First-principles data

Sn2Ir3O10 in Cmmm by r2SCAN (remark: the magnetic order is undecided) → total magnetic moment per atom 0.00 Bohr magnetons per atom
HoErB8 in Cmmm by r²SCAN+rVV10 (remark: 4f moments left out) → total magnetic moment per atom 0.00 Bohr magnetons per atom
VNi2Be in P63/mmc by PBEsol → total magnetic moment per atom 0.00 Bohr magnetons per atom
Fr2Si4O9 in P6_3/m by r2SCAN → total magnetic moment per atom 0.00 Bohr magnetons per atom